{"formula": "Sc6IrAg5", "sg": "C2/m", "case": "neutral V_Ag (site 1 of 3), 36-atom supercell, referenced to the pure elements", "xc": "MACE-MPA-0 (machine-learned potential)", "formation energy [eV]": 1.1}
{"formula": "RhAg2In", "sg": "P4/mmm", "case": "neutral V_Rh, 32-atom supercell, referenced to the pure elements", "xc": "vdW-DF", "remark": "doubtful: it includes the strain energy of another functional's geometry", "formation energy [eV]": 0.7}
{"formula": "ZnAl4O7", "sg": "C2/c", "case": "neutral V_Al (site 2 of 2), 48-atom supercell, referenced to the pure elements", "xc": "MACE-MPA-0 (machine-learned potential)", "formation energy [eV]": 11.8}
{"formula": "BaZnOS", "sg": "Pca21", "case": "neutral S_i, 32-atom supercell, referenced to the pure elements", "xc": "r²SCAN+D4", "remark": "doubtful: it includes the strain energy of another functional's geometry", "formation energy [eV]": 0.4}